Computed values

monoclinic HfO2 (space group P21/c), Si on Hf's site next to Ta on Hf's site, charge +1, C1 symmetry, atom: the defect's Si, with 4 O as neighbours by r²SCAN -> on-site force constant (stiffest axis, with all other atoms held) 40.8 eV/Å², on-site force constant (middle axis, with all other atoms held) 37.2 eV/Å², on-site force constant (softest axis, with all other atoms held) 26.1 eV/Å²
α-cristobalite SiO2(101) with 4.9 single silanols per nm², O atom (in C4H12NO3Si; bonded to C and O) of the adsorbed product of the step O-SiMe2(NMe2)* + O3 → O-SiMe2(NMeCH2-OOOH)* (earlier: SiMe2(NMe2)2 binds at O-H and loses NMe2 as HNMe2), coverage 0.61 per nm² by HSE06 ΔSCF on r2SCAN+rVV10 geometries (remark: its lab check passed, but had no case like this; the product may have lower forms; less sure, as electrons probably drifted into a level that the hole pulls down) -> core-level O 1s binding energy (from the vacuum level of the adsorbate-free surface, calibrated to one measured line) 539.60 eV, core-level O 1s binding-energy shift (relative to the substrate's own line) 1.64 eV
(La, Gd)-codoped ZrO2 in the antipolar Pbca structure (6.25% and 6.25% cation substitution, respectively, with compensating vacancies at 3.12% of O sites), zero stress, one Zr28La2Gd2O62 special quasirandom structure (SQS) by r2SCAN+rVV10 -> mean Bader charge of La 2.15 e, mean Bader charge of Zr 2.68 e, mean Bader charge of Gd 2.21 e, mean Bader charge of O -1.35 e
oxidation of the silicon–hydrogen bond of Si(OH)F2-H with H2O2 in aqueous medium, stepwise oxidation mechanism, 3 additional explicit waters, etchant concentration 1 mol/L by ωB97M-V/C-PCM//B3LYP-D4 (remark: this method missed its lab check) -> Gibbs energy of the reactant complex relative to the separated reactants (25 °C) 18.4 kJ/mol, Gibbs energy of the intermediate relative to the separated reactants (adduct, 25 °C) 47.7 kJ/mol, Gibbs energy of the second transition state relative to the separated reactants (H-O forms, Si-H breaks, O-O breaks and H transfer, 25 °C) 98.4 kJ/mol, Gibbs energy of the product complex relative to the separated reactants (25 °C) -437.3 kJ/mol
diamond-cubic germanium, interstitial F, net charge -1 e by r²SCAN -> distance from F to Ge (the 4 nearest Ge) 2.43 Å, stretching force constant between F and Ge (the 4 nearest Ge) -0.4 eV/Å², distance from F to Ge (the 5th to 10th nearest Ge) 2.86 Å, stretching force constant between F and Ge (the 5th to 10th nearest Ge) 0.7 eV/Å²
In-Ga-Zn oxide (amorphous, 5:1:3 metal atomic ratio), O atom (bonded to 3 In and 1 Zn; 3.51 Å from the defect) at interstitial H (charge -1; as a hydroxyl; nearest metals Zn at 2.4 Å, Zn at 2.5 Å, In at 2.5 Å, In at 2.9 Å and In at 3.3 Å) by LAK on r2SCAN geometries (remark: such values missed their lab check; a learned potential made the glass; it may ionize in a larger cell; metals trap two of the electrons, and in HSE06 such forms are almost never as stable as charge +1; includes a lasting rearrangement of the glass) -> quadrupole coupling C_Q of ¹⁷O 1.71 MHz
surface decomposition of SiH2Cl* to SiH2* + Cl* on the Si termination of CoSi2(111) by r2SCAN+rVV10//rev-vdW-DF2 (remark: the same calculation in rev-vdW-DF2 missed its lab check) -> activation barrier from the adsorbed reactant 0.18 eV
Cl substituting for Co at the coincidence interface of B20 CoSi(001) with two sheets of graphene, solute coverage of one atom per 0.77 nm², surface unit cells matched 4:15, relative rotation 15°, 0.8% and -3% strain on graphene by r2SCAN+rVV10 (remark: not checked against measurements; an idealized interface, with no sites tried inside the graphene; may not be fully relaxed; the host has moments that may be an artifact; the interface was relaxed in a higher electronic state; the solute relaxes over 1 Å off that site) -> segregation energy from a substitutional site in bulk CoSi (negative if bound) (most stable site) -6.12 eV
amorphous phosphosilicate with a 1:8 phosphorus-to-silicon atom ratio (represented by Si32P4O74), reaction Si-O + HBr → Si-Br + H-O of one molecule with one Si-O bond, attack at the Si of one SiO4 unit, 1.62 Å bond taken as typical, leaving O shared by 2 Si with a bridging angle of 148° by PBE0-D3(BJ) on r2SCAN+rVV10 geometries (remark: barely checked against measurements; the glass is a bond-switching model; probably about 0.2 eV too low, to judge by coupled cluster on molecules) -> transition-state energy (relative to the free gas and the empty glass) 1.93 eV, activation barrier (from the molecule's lowest state beside the bond) 0.98 eV
the gas-phase dissociative electron attachment e⁻ + SiH2FI → SiH2I + F⁻ by r2SCAN-D4//ωB97X-D3(BJ) (remark: not checked against measurements) -> thermochemical threshold energy at 0 K 2.95 eV
otherwise clean GaAs(001)-c(4×4)α, reaction PH3(g) + CH3* → PH2* + CH4(g) (exchange with a surface group; the molecule's H atom bonds to the surface group's C atom, and the rest of the molecule stays on the surface) at a surface Ga atom, a neighbouring As bears H, the dimer is the middle one of its block, 1.28 nm² cell by rev-vdW-DF2//r2SCAN+rVV10 (remark: not checked against measurements) -> adsorption energy before reaction (negative if bound) -0.56 eV, reaction energy (from the separated reactants to the separated products) 0.06 eV, reaction energy (from the separated reactants to the adsorbed products, before desorption) -0.08 eV, desorption energy of the gaseous product 0.14 eV
gaseous Hf(NMe2)3(OH), name: tris(dimethylamido)(hydroxo)hafnium by ωB97X-D3(BJ) -> zero-point energy 6.997 eV